According to PBEsol, monoclinic Al3GaO6 (space group Cm) (biaxial ε∥ = -1.5%, (010) plane) has an a of 11.78 Å, a lattice parameter b of 2.983 Å, a c-axis lattice parameter of 5.593 Å, a density ρ of 4.294 g/cm3, an average nearest-neighbor distance of 1.787 Å and a distance from gallium to the closest atom in its first coordination shell of 1.922 Å. At the PBE level, hexagonal Ga2AsCl (space group P-6m2) shows a density of states within about 0.2 eV of the Fermi energy of 0.229 states/eV per atom. At the r2SCAN level, monoclinic Cu2PbO2 (space group C2/c) ((010) in-plane biaxial strain of -2.25%, no out-of-plane cell relaxation) shows an electron effective mass of 0.38 mₑ. At the AM05 level, orthorhombic NiCu3 (space group Cmmm) shows a density of states within about 0.2 eV of the Fermi energy of 0.505 states/eV per atom and an avg. Fermi velocity vF of 5.477 10⁵ m/s. At the MACE-MPA-0 (machine-learned potential) level, monoclinic NaLiC2 (space group C2/c) (biaxial ε∥ = -0.75%, (001) plane) shows a mean atomic volume of 14.5 Å3/atom. According to PBE, Ca2Zn5O7 (space group R3m) has a mh* (harmonic average over directions) of 0.915 mₑ. At the PBEsol level, trigonal In3Ga2AlN6 (space group P3m1) (shear strain of +4.5% between the [11-20] and [1-100] directions) shows an energy difference ΔE with respect to the unstrained lattice of 6.100 meV/atom and a tangential stress of 3.297 GPa. At the PBE level, alpha-NaMnO2 (remark: not the ground state) shows a magnetic moment per atom of 1.00 μB per atom.